formula; case; functional; remark; mean effective coordination number of Ce; mean bond length of Ce [Å]; mean Bader charge of Ce [e]; mean change in the bond vectors far from the dopants [Å]
Pca2_1 ZrO2 (100) slab in vacuum (6 cation layers); polarization ∥ c, clean 1 × 2 supercell (51 Å²), 1 Ce in place of Zr, middle layers; r²SCAN+rVV10; "not checked against measurements; the doped film is only metastable"; 6.7; 2.265; 2.40; 0.02
a free-standing (001) film of 6 cation layers cut from monoclinic (P21/c) HfO2; 2×1 cell, bare, doped with 1 Ce for Hf per 53 Å² cell, dopants in the outermost cation layer; r²SCAN+rVV10; not checked against measurements; 4.3; 2.180; 2.36; 0.01